Q: What does LDA give for B3N2P (P3m1)?
A: The density of states within about 0.2 eV of the Fermi energy is 0.034 states/eV per atom.